Calculated properties

r2SCAN+rVV10 run on clean Si(001)-2×1, strained by −1.5% in its plane, neutral Al atom on Si's site, 2.29 nm² cell (remark: includes a rearrangement of the surface) finished: mean length of the Al atom's bonds to the host (in the second atomic layer) = 2.47 Å, mean length of the Al atom's bonds to the host (in the third atomic layer (under a dimer row)) = 2.64 Å, mean length of the Al atom's bonds to the host (in the fourth atomic layer (under a dimer row)) = 2.47 Å